r2SCAN+rVV10 gives Ga2Ge3S3Te3 in R3m a D(E) averaged from about 0.4 eV below to about 0.4 eV above E<sub>F</sub> of 0.210 states/eV per atom. Stillinger-Weber (force field) predicts that CdHgZnTe<sub>3</sub> in P3m1, No. 156 has an average volume per atom of 31.9 Å³ per atom. HSE06 predicts that Ti<sub>2</sub>WCo<sub>3</sub>AlGe<sub>2</sub> in Pm, No. 6 has a D(E) averaged from about 0.2 eV below to about 0.2 eV above E<sub>F</sub> of 0.276 states/eV per atom, a spin polarisation of the electronic states near the Fermi level of 8.68 % and a largest single-site spin moment (m<sub>max</sub>) of 1.695 μB. PBEsol predicts that Hf4Ru5Ga in P4/mmm (remark: without LO-TO splitting) has a maximum zone-center phonon frequency (no LO-TO splitting) of 235 cm-1. PBEsol predicts that K<sub>2</sub>SnHfSe<sub>4</sub> in Cmmm, No. 65 (P2/m order with 62% unlike pairs) has an energy relative to the P2/m ordering with 46% unlike pairs of 260.2 meV per atom. PBEsol+DMFT predicts that elemental iron (Fe) in Fm-3m, No. 225 (+2.4% shear strain between [001] and [110]) has a largest screened d-shell local moment in the paramagnetic phase of 0.594 μB, a max. instantaneous d moment of 1.906 μB and a quasiparticle mass enhancement of 1.862. Experiment gives ZnTe (sphalerite, F-43m) a band gap of 2.2 eV. PBEsol+SOC gives zinc telluride (ZnTe) in P4<sub>2</sub>/mnm, No. 136 a calculated band-gap energy of 1.06 eV. v2-sregTM gives TiMnCo<sub>4</sub>Sn<sub>2</sub> in P4/nmm, No. 129 a net magnetization of 0.88 μB per atom. PBEsol predicts that Cr<sub>3</sub>Mo<sub>3</sub>Si<sub>2</sub> in R-3, No. 148 (at 7.5 GPa) has a D(E) averaged from about 0.4 eV below to about 0.4 eV above E<sub>F</sub> of 0.590 states/eV per atom. HSE06 predicts that Cd<sub>4</sub>Mg<sub>3</sub>S<sub>6</sub>Se in R3m, No. 160 has an average volume per atom of 24.8 Å³ per atom. HSE06+D3(BJ) gives C2N2Se4 in P21/c a calculated band-gap energy of 2.75 eV. HSE06 predicts that YAuOS in Cmme, No. 67 (+2% biaxial strain in the (001) plane) (remark: doubtful) has an electron effective mass of 0.64 m₀.